{"compound": "YLa2Al2", "space_group": "Cmmm", "method": "PBEsol", "remark": "without LO-TO splitting", "highest Γ-point phonon frequency [cm-1]": 342}
{"compound": "Mg2STe", "space_group": "I-42d", "system": "at 3 GPa", "method": "PBEsol", "remark": "without LO-TO splitting", "highest Γ-point phonon frequency [cm-1]": 371}
{"compound": "MgZrN2", "space_group": "R-3m", "system": "-2% biaxial strain in the (0001) plane", "method": "r²SCAN", "remark": "without LO-TO splitting", "highest Γ-point phonon frequency [cm-1]": 666}
{"compound": "Ti4AsN2S", "space_group": "P-6m2", "method": "PBEsol", "remark": "without LO-TO splitting", "highest Γ-point phonon frequency [cm-1]": 584}